compound & case & method & remark & result \\
\hline
the reaction Ru(dmpd)2* → Ru(CH3C(CH2)CHC(CH2)CH2)(dmpd)* + H* on Ru(10-15) & dmpd: 2,4-dimethylpentadienyl & RPBE//rev-vdW-DF2 & this method puts whole depositions too far uphill & reaction energy (each species adsorbed separately) -1.59 eV \\
cyclo[C(CH₂)CHCHCHCHCH]* → cyclo[C(CH)CHCHCHCHCH]* + H* on Mo(110) & - & r2SCAN+rVV10//rev-vdW-DF2 & not checked against measurements & reaction energy (each species adsorbed separately) -0.15 eV \\
amorphous SiO2 with 4.1 OH per nm² & reaction Mo(cht)(CO)3 → Mo(cht)(CO)2* + CO (Mo(cht)(CO)3 = tricarbonyl(cycloheptatriene)molybdenum) at a full inhibitor layer of acetic acid (bound by AcOH + OH* → C2H3O2* + H2O; 3.4 per nm²), 1.45 nm² cell & ωB97M-V//r2SCAN+rVV10 & not checked against measurements; a spectator ligand has slipped on or left its metal; one patch of a glass that a learned potential made; the slab has a lower form & reaction energy (from the separated reactants to the adsorbed products) 1.31 eV \\